[PBE0-D3(BJ)//ωB97X-D3(BJ)] dissociative electron attachment to gas-phase InH2(OH2) producing InH2⁻ and H2O (remark: not checked against measurements): thermochemical onset at 0 K = -0.98 eV
[r²SCAN] first-layer C_Si antisite with one dangling bond and three C nearest neighbors close to the SiO2 interface on the polar surfaces of 4H-SiC (model 4), 0.9 Å into the 4H-SiC from interface 1, the Si face, (0001), of 4H-SiC against SiO2, total charge +1, reaction: C-H + H in a bond of the channel → bare C + H2 (remark: one path at one site in one model; the bonds that change differ from those named; the reactants have a lower arrangement; only H's modes are counted; the same calculation in HSE06 missed its lab check): zero-point vibrational energy (ZPVE) correction to the forward barrier height, with H = -0.149 eV, change in forward barrier height due to zero-point energy, deuterated = -0.105 eV, ZPVE correction to the reverse reaction barrier with H = 0.052 eV, zero-point contribution to the barrier of the back reaction with deuterium = 0.037 eV, zero-point energy contribution to ΔE of reaction, with hydrogen = -0.201 eV, ΔZPE of reaction for D = -0.142 eV
[GGA-PBEsol] zinc-blende aluminium arsenide, H_i defect, net charge +1 e: shortest H–As interatomic distance = 1.56 Å, shortest H–Al interatomic distance = 1.84 Å, distance between H and its 2nd closest neighboring Al atom = 3.12 Å, H–As distance (2nd to 3rd nearest As atoms) = 3.20 Å, H–Al distance (3rd to 4th nearest Al atoms) = 3.20 Å
[r²SCAN] reduced-density amorphous InGaZnO4 (ρ = 5.53 g cm⁻³), Zn atom (bonded to 4 O; 2.43 Å from the defect) at interstitial H (charge -1; as a hydroxyl; nearest metals Ga at 2.2 Å, Zn at 2.4 Å, In at 2.7 Å, Ga at 2.8 Å and Zn at 2.9 Å) (remark: such values missed their lab check; a learned potential made the glass; metals trap two of the electrons, and in HSE06 such forms are almost never as stable as charge +1; includes a lasting rearrangement of the glass): C_Q(⁶⁷Zn) = 35.7 MHz, quadrupolar asymmetry parameter η_Q = 0.42
[ωB97X-D3(BJ)] the reactant complex of the gas-phase reaction Ru(cyclo[CHCHCHCHN])(EtCp) + Si(NH2)4 → Ru(EtCp)(NH2) + Si(NH2)3(cyclo[NCHCHCHCH]), singlet; second reactant: a molecular model of an amino group; surface modeled: silicon nitride: S − ΣS(free reactants) at 298 K, 1 bar = -160.7 J/(mol K), Hirshfeld charge of the first reactant fragment = 0.04 e
[HISS] near-interface H interstitial at Al2O3 on Al0.25Ga0.75N(0001), depth 2.4 Å in amorphous Al2O3 from interface 1 (Ga-polar (0001) Al0.25Ga0.75N/a-Al2O3), q = +1: bonded to 1 O, q = -1: bonded to 3 Al (remark: one site in one model; its depth differs with its charge; the same calculation in HSE06 missed its lab check): ε(+1/-1) − E_VBM, Al0.25Ga0.75N = 3.48 eV
[r2SCAN + Boltzmann transport with a constant relaxation time] monoclinic BaZn2 [C2/c, monoclinic], structure relaxed with r2SCAN, axes chosen so that a > b > c (remark: this method missed its lab check on Hall coefficients for a constant mean free path; in the main functional it relaxed into a higher symmetry; the mean Hall coefficient's sign depends on the scattering that is assumed): direction-averaged ordinary low-field Hall coefficient R_H at 295 K (negative for electrons) = 1.07 ×10⁻¹⁰ m³/C
[r2SCAN+rVV10] AlN(10-10) (clean surface), Mo atom (in ClMoO2; bonded to 2 O and Cl, and to 2 N of the surface) of reacted MoO2Cl2 (split into ClMoO2 (on Al and N) and Cl (on Al)), adsorbate coverage of 1.08 per nm² (remark: other products may be lower): minimum bond distance r_min(Mo–O) = 1.67 Å, largest bonded Mo–O distance = 1.84 Å, length of the Mo–Cl bond = 2.71 Å, minimum Mo–N bond distance to the substrate = 1.84 Å, max. Mo-N bond length (adsorbate-substrate) = 2.18 Å, perpendicular height above the outermost heavy atom of the adsorbate-free substrate = 1.4 Å